Simulation summary

HSE03 predicts that BaCa4Mg (No. 123) has an atomic volume of 43 A^3/atom. r2SCAN+D3(BJ)-ATM+SOC predicts that CsK2PO4 (No. 121) (at 5 GPa) has an atomic volume of 17 A^3/atom. r2SCAN+D3(BJ)-ATM+SOC gives HfTaGe (No. 46) an atomic volume of 18 A^3/atom. r2SCAN meta-GGA gives RuB (P-6m2) an atomic volume of 10 A^3/atom. B3LYP gives Cs2Al2As2S (C2/m) (at 2 GPa) an atomic volume of 29 A^3/atom. DFT (PBEsol) gives HgZn2Te3 (No. 5) an atomic volume of 27 A^3/atom. HISS gives CuTlO2 (No. 166) an atomic volume of 15 A^3/atom. Stillinger-Weber (force field) gives Zn2Cd2SSeTe2 (No. 42) an atomic volume of 27 A^3/atom. PET-MAD-S 1.6 (machine-learned potential) gives Ag2CuZn (No. 99) an atomic volume of 15 A^3/atom. vdW-DF3-opt1 gives LaCd5 (P6/mmm) an atomic volume of 24 A^3/atom. r2SCAN meta-GGA predicts that Be4Te3O (P-43m) has an atomic volume of 18 A^3/atom. MS-B86bl gives Ti2PdSi2 (P4/mbm) an atomic volume of 15 A^3/atom.